DFT results

Task: estimate the rev-vdW-DF2 result for interstitial N beneath the mixed Si/Ti-terminated (131) surface of C54 TiSi2 (a < b < c setting, N coverage 1.4 nm⁻², lowest-energy site ≤ 2.15 Å deep).
Answer: Δz of N from the topmost clean-surface atoms (positive outward) -0.64 Å, closest nitrogen–silicon contact distance 1.81 Å, closest nitrogen–titanium contact distance 1.91 Å and net Bader charge of N -1.94 e

Task: estimate the rev-vdW-DF2 result for atomic nitrogen adsorbed on the Ni–Si-terminated (010) surface of NiSi (b<a<c axes, N at 1.7 atoms per nm², energetically preferred site).
Answer: Δz of N from the topmost clean-surface atoms (positive outward) 0.49 Å, closest nitrogen–silicon contact distance 1.75 Å, closest nitrogen–nickel contact distance 2.02 Å and net Bader charge of N -1.82 e